Q: What does DFT (r2SCAN) give for the (001) surface of KTaWO6 (Ima2)?
A: The surface energy is 0.7 J/m^2.